Computed values

We ran PBEsol on rhombohedral Ta2W3Mo2 (R-3m, No. 166) and found that its intrinsic resistivity at 300 K is 5.1 uOhm cm.